Calculated properties

ωB97M-V//ωB97X-D3(BJ) gives the gas-phase silylation Sc(acac)3 + SiH4 → Sc(SiH3)(acac)2 + Hacac (Hacac: acetylacetone (enol), acac: acetylacetonate) an Eckart transmission coefficient for the highest-energy transition state at 100 °C of 1, an Eckart transmission coefficient for the highest-energy transition state at 200 °C of 1, an Eckart transmission coefficient for the highest-energy transition state at 300 °C of 1 and an Eckart transmission coefficient for the highest-energy transition state at 400 °C of 1. RPBE//rev-vdW-DF2 gives CH<sub>3</sub>OH* → CH<sub>3</sub>O* + H*, Ir(111), 2.5 Me-amd nm⁻² precoverage (1.61 nm² cell, Me-amd: N,N'-dimethylacetamidinate) (remark: it binds differently on the clean surface; the clean surface's cell may differ in width) a change in apparent activation energy relative to the clean surface, both measured from the gas phase of 0.11 eV. LAK on r²SCAN geometries gives an In atom (bonded to 6 O at 2.13 to 2.29 Å) in amorphous In-Ga-Zn oxide (In:Ga:Zn = 3:2:1) (defect-free, quenched sample 5) (remark: such values missed their lab check, which had only other elements; a learned potential made the glass) a QCC C_Q for In-115 of -173 MHz. G0W0@ωB97X-D3(BJ)//ωB97X-D3(BJ) predicts that gaseous FeCp (name: (cyclopentadienyl)iron) (remark: not checked against measurements; a ground state's spin is unsure) has a binding energy of the occupied level numbered 19 from the HOMO, degenerate sets counted once of 27.2 eV. r²SCAN on r²SCAN+rVV10 geometries predicts that a surface Ni atom (bonded to 4 Si, and to 2 C of the adsorbate; 0.2 Å above the adsorbate-free surface's top heavy atom) beside adsorbed MgCp2 (with a ligand detached from its metal) on bare NiSi (010) substrate (Pnma axes, b < a, c) (coverage 0.89 per nm²) (remark: the thin slab distorts; the surface is metastable, as it has a lower form; partly dissociated, with a bond stretched by over 18%; at best metastable, as a reacted form is lower) has a ground-state partial charge on Ni from Bader analysis of -0.37 e and a Q<sub>Bader</sub> of Ni (final state, incl. core-hole charge) of -0.01 e. r2SCAN predicts that interstitial W in Zn4SeS3 (P-43m) (an ordered alloy) (remark: the spin is unsure; a lower state may be missing) has a number of unpaired electrons in the +3 charge state of 3, a number of unpaired electrons in the +2 charge state of 2, a number of unpaired electrons in the +1 charge state of 1, a number of unpaired electrons in the 0 charge state of 0.0, a number of unpaired electrons in the -1 charge state of 3 and a μ_W in the PAW sphere at defect charge state q = +3 of 2.29 Bohr magnetons. PBE0-D3(BJ) on r²SCAN+rVV10 geometries predicts that one H2O molecule in non-crystalline TiSi<sub>2</sub>O<sub>6</sub> (at one cell's bottleneck, in a ring of 3 Ti, 6 Si and 9 O atoms, centred 2.05 Å from the nearest atom of the undisturbed glass, closest contact H to O 1.85 Å) (remark: not checked against measurements; a learned potential made the glass; bonds of the glass change; a lower path may be missing) has a permeation energy barrier ΔE<sub>perm</sub> (top of the easiest pathway through the glass, with the free gas as zero) of 0.34 eV and a diffusion barrier (highest point on the lowest-barrier path through the glass, relative to the lowest-energy site) of 1.82 eV. HSE06 gives substitutional tungsten (W<sub>Si</sub>) in diamond cubic Si (Fd-3m, no. 227) (charge -1, spin 1/2, about D2d symmetry, nucleus: Si with 4 Si at 2.35 to 2.36 Å, 7.71 Å from the atom with the most spin, mean of 4 alike) a net unpaired spin inside the atomic Voronoi polyhedron of 0.002 electrons. HSE06 predicts that Ge on Al's site next to a vacancy of N in wurtzite AlN (P63mc) (charge -1, spin 1/2, about Cs symmetry, nucleus: Al with 4 N at 1.86 to 1.90 Å, 5.27 Å from the atom with the most spin, mean of 2 alike) (remark: this charge is never the stable one; rough, as it's sensitive to the k-mesh; the isotropic part lacks core polarization) has an isotropic ²⁷Al HFCC of 14.8 MHz and a ²⁷Al dipolar hyperfine coupling b (A<sub>∥</sub> = a<sub>iso</sub> + 2b) of 1.55 MHz. PBEsol ΔSCF on r²SCAN geometries predicts that an O atom (bonded to 2 Zr at 1.99 to 2.15 Å and 1 Ti at 2.09 Å; 3.0 Å from the defect's centre; 1.9 Å into the orthorhombic Hf0.5Zr0.5O2 from the electrode's outer plane that the polarization points towards) at interstitial H (1.8 Å into the orthorhombic Hf0.5Zr0.5O2 from the electrode's outer plane that the polarization points towards) in a stack of Hf<sub>0.5</sub>Zr<sub>0.5</sub>O<sub>2</sub> (orthorhombic) between TiN(111) contacts (remark: atoms' shifts narrowly missed their lab check; one small model of the interface; the stack's own moments are left out; the shift's zero is unsure by a few tenths of an eV) has an oxygen 1s binding-energy shift relative to the mean line of defect-free orthorhombic Hf<sub>0.5</sub>Zr<sub>0.5</sub>O<sub>2</sub> atoms 3 to 5.5 Å from the metal of -0.87 eV, an initial-state part of the O 1s shift (relative to the mean line 3 to 5.5 Å from the metal in the orthorhombic Hf0.5Zr0.5O2 without the defect) of -0.29 eV and a final-state (screening) part of the O 1s shift (relative to the mean line 3 to 5.5 Å from the metal in the orthorhombic Hf0.5Zr0.5O2 without the defect) of -0.58 eV. r²SCAN+rVV10 gives the etch step *CoF + *F → CoF2(g) (the Co is an adatom, and takes F from the terrace) on Co(0001) with 10.7 F per nm² on its terrace (0.84 nm² cell) (remark: not checked against measurements) an energy change of the surface reaction up to the adsorbed products, without desorption of -0.39 eV and a ΔE<sub>reaction</sub> (product adsorbed, most stable form found) of -0.51 eV. r2SCAN predicts that migration of the tungsten interstitial in alpha-BeO (path: the lowest for long-range travel within one plane, charge +2) (remark: not checked against measurements) has a barrier height for migration of 1.57 eV. HSE06-D3(BJ)//r²SCAN+rVV10 gives the reaction Sc(NMe2)2* + F* → Sc vacancy + ScF(NMe2)2(g) at a top Sc atom (originally bonded to 6 F) on sixfold-coordinated site on ScF<sub>3</sub>(100) (1.62 nm² cell) (remark: not checked against measurements; a state may be metastable; includes a rearrangement of the surface; the vacancy's form may be peculiar to r2SCAN+rVV10) an E<sub>des</sub> of the etch product of 5.10 eV. r²SCAN on HSE06 geometries gives a fluorine–strontium defect pair (F<sub>O</sub>–Sr<sub>Zr</sub>) in monoclinic ZrO<sub>2</sub> (charge 0, spin 1/2, on the O site with 3 Zr at a mean 2.09 Å, about C1 symmetry, nucleus: Zr with 7 O at 2.03 to 2.44 Å, 2.05 Å from the atom with the most spin) (remark: this charge is never the stable one; the isotropic part lacks core polarization; in a test radical the isotropic part was over 25% off the all-electron value) an anisotropic component (A∥ − A<sub>iso</sub>)/2 of the ⁹¹Zr hyperfine tensor of 0.73 MHz. r²SCAN+rVV10 gives a CuInP2S6-type monolayer of CuGaP2S6 (uniform polarization reversal at fixed lattice) (remark: not checked against measurements) a switching barrier of 217.36 meV per 10-atom cell. LAK on r²SCAN geometries gives a Ga atom (bonded to 5 O; 3.83 Å from the defect) at an O vacancy (charge 0; the missing O was bonded to 1 In and 3 Ga; nearest metals Ga at 1.6 Å, Ga at 1.7 Å, Ga at 2.3 Å, In at 2.7 Å and Ga at 3.2 Å) in amorphous In-Ga-O with In:Ga = 1:2 (remark: such values missed their lab check; a learned potential made the glass) a ⁷¹Ga NMR quadrupolar coupling parameter C_Q of -19.9 MHz. HSE06 ΔSCF on r²SCAN+rVV10 geometries predicts that a C atom (in C7H9MgO3; bonded to H, 2 C and Mg) of the adsorbed product of the step O-Mg(EtCp)* + O3 → O-Mg(EtCpO3)* (earlier: Mg(EtCp)2 binds at O-H and loses EtCp as EtCpH) on α-cristobalite SiO<sub>2</sub>(101) surface with 4.9 single silanol groups per nm² (coverage 0.61 per nm²) (remark: its lab check passed, but had no case like this; the product may have lower forms) has a C 1s binding energy (referenced to the vacuum level of the adsorbate-free surface, calibrated to one measured line) of 288.72 eV. r2SCAN predicts that a carbon–fluorine defect pair (C<sub>O</sub>–F<sub>O</sub>) in α-Al<sub>2</sub>O<sub>3</sub> (in its lowest form at each charge) (remark: the spin is unsure; the supercell may bias an open shell's anisotropy; not checked against measurements) has a lowest eigenvalue of the elastic dipole tensor in charge state +1, with the Fermi level at the VBM (positive for lattice expansion) of 4.7 eV, an elastic dipole tensor, middle principal component, q = +1, E<sub>F</sub> at VBM, positive if the defect expands the lattice of 6.5 eV and a largest elastic dipole eigenvalue at charge +1, Fermi energy at the valence-band maximum (positive if the lattice expands) of 21.5 eV. PW6B95-D3(BJ)//ωB97X-D3(BJ) predicts that an intermediate of the gas-phase ligand exchange Pt(CH2CHCH2)2 + SiH3N(CH3)2 → Pt(CH2CHCH2)(N(CH3)2) + SiH3CH2CHCH2 (singlet, with both the old and the new bonds) (remark: not checked against measurements) has a H<sub>rel</sub> (298 K, separated reactants as zero) of 49.5 kJ mol⁻¹. transition-state theory with Eckart tunneling on ωB97M-V//ωB97X-D3(BJ) (ωB97X-V for some structures) predicts that the gas-phase protolysis Ru(CH3)Cp(CO)2 + HCOOH → Ru(HCOO)(CH3)(CO)2 + CpH (remark: this method missed its lab check on rates; part of the path wasn't followed, so the barrier may be higher) has a log10 of the high-pressure-limit rate constant (cm³ molecule⁻¹ s⁻¹) at 100 °C of -35.7, a log10 of the high-pressure-limit rate constant (cm³ molecule⁻¹ s⁻¹) at 200 °C of -31.3, a log10 of the high-pressure-limit rate constant (cm³ molecule⁻¹ s⁻¹) at 300 °C of -28.4 and a log10 of the high-pressure-limit rate constant (cm³ molecule⁻¹ s⁻¹) at 400 °C of -26.3. r²SCAN with semicore states gives an O atom (bonded to 1 In, 1 Ga and 2 Zn at 1.89 to 2.36 Å) in amorphous mixed oxide of indium, gallium and zinc in the atomic proportions 2:1:2 (defect-free, quenched sample 5) (remark: such values missed their lab check; a learned potential made the glass) a ¹⁷O NMR quadrupolar coupling parameter C_Q of 2.89 MHz. ωB97M-V/SMD//B3LYP-D4 predicts that the second transition state in the aqueous cleavage of the Si-O bond of Si(C6H5)(OH)2-OSiH3 (a cluster model of a low-k film or a silane's monolayer) by F⁻ (3 further explicit waters, etchant at 1 mol/L, associative path; at this point: Si-O breaks) has a Wiberg bond order between the central Si and the leaving O of 0.22, a charge of the central Si in Knizia's intrinsic atomic orbital scheme of 1.83 e and an intrinsic atomic orbital (IAO) charge of the departing oxygen of -1.03 e. PBEsol ΔSCF on r²SCAN+rVV10 geometries predicts that a surface Ti atom (bonded to 4 O, and to O of the adsorbate; 1.5 Å below the adsorbate-free surface's top heavy atom) beside reacted butanal (turned into C4H9O2 (with OH from the slab, on Ti)) on (001)-oriented anatase TiO<sub>2</sub> after surface hydroxylation (4.7 × 10¹⁴ terminal OH groups/cm²) (coverage 0.78 per nm²) (remark: the real surface's full reconstruction is left out; other products may be lower; less sure for a transition metal in a compound) has a Ti 2p3/2 relative binding energy (substrate line set to zero) of -0.31 eV. harmonic transition-state theory on rev-vdW-DF2 predicts that the reaction Si3H8* → SiH3SiH2* + SiH3* on Ru/Si-terminated CsCl-type RuSi(110) precovered with 7.2 Cl per nm² (0.97 nm² cell) (remark: this method missed its lab check on clean surfaces' barriers; the surface itself rearranges; the layer rearranges into a higher form than its reference, and a lower one may exist; any barrier to entering the layer is left out; only an estimate, as no saddle converged) has a log10 of the reactive sticking coefficient at 300 °C, neglecting site blocking by the layer of 0.0.